Within r2SCAN+D4, a neutral indium-site vacancy (next to 3 In and 3 Te) in tetraindium tritelluride (space group R-3m, #166) (indium-rich, 28 atoms/cell) (remark: doubtful: it includes the strain energy of another functional's geometry) is found to have a formation enthalpy of 0.6 eV. MgCd2ZnO4 (space group P3m1) was studied in DFT-HSE06, where its calculated largest gap near EF equals 1.792 eV and its calculated occupied-unoccupied gap equals 1.792 eV. Within DFT-PBEsol, Sc3InAlN5 (scandium indium aluminum nitride) (space group Cm, #8) is found to have a cell volume per atom of 11 A^3/atom. Within DFT-PBE, a tin substitutional on aluminum in AlGa3O6 (aluminum gallium oxide) (space group R3, #146) (site fraction 1/4) (remark: doubtful: it includes the strain energy of another functional's geometry) is found to have a substitution energy E_sub of 5.3 eV.